Calculated properties

compound	symmetry	method	result
K2Zn2Si8O19	C2	r2SCAN	single-crystal elastic constant C11 95.3 GPa; single-crystal elastic constant C12 3.1 GPa; single-crystal elastic constant C13 32.2 GPa; single-crystal elastic constant C22 83.6 GPa; single-crystal elastic constant C23 44.4 GPa; single-crystal elastic constant C33 160 GPa
Ba8As4OF2	I4/mmm, #139	r2SCAN+rVV10 shifted to the HSE06 gap	calculated onset energy in excess of the band gap Eg 0.25 eV; lowest photon energy with direct absorption coefficient α_dir ≥ 10 μm⁻¹ 2.69 eV; direct-transition absorption coefficient α(589 nm) 5.0 per μm; ideal solar cell efficiency for a 0.5 μm thick absorber with direct absorption only 25.5 %
SrMn5Cl12	C2/m, #12	r2SCAN+U+rVV10 shifted to the HSE06 gap	lowest photon energy with direct absorption coefficient α_dir ≥ 1 μm⁻¹ 5.51 eV; calculated onset energy in excess of the band gap Eg 0.78 eV; lowest photon energy with direct absorption coefficient α_dir ≥ 10 μm⁻¹ 6.58 eV; direct-transition absorption coefficient α(589 nm) 0.00 per μm; ideal solar cell efficiency for a 0.5 μm thick absorber with direct absorption only 0.0 %
Ga2AlAsSe3	Cm, #8	r2SCAN+rVV10	formation energy from the elements -0.70 eV/atom